monoclinic Tb4As2Se3 in Cm, #8, elements: metals by r2SCAN+rVV10 (remark: another defect is cheaper) -> lowest antisite pair formation energy 4.27 eV
trigonal Ag4Zn4Sn3O12 in P3m1, #156 by HSE -> lowest antisite pair formation energy 1.74 eV
trigonal Sr3Pr4O9 in P-3m1, #164, elements: metals by r²SCAN -> lowest antisite pair formation energy 0.51 eV
orthorhombic scandium digermanide in Cmcm, #63 by r²SCAN -> lowest antisite pair formation energy 2.65 eV